DFT results

- slab of Si(100)-(2×1) with each dimer atom capped by one H and 5.1 caps per nm² subsequently exchanged for Cl, recoil ejection of Cl from the surface, Cl recoil perpendicular to and away from the surface, outermost site, 1 Cl–Si surface bond, cell area 1.18 nm², 0 K: DFT (r2SCAN) (remark: on a coarse k-mesh that may miss the band edges) theoretical slab Eg before the momentum kick 1.59 eV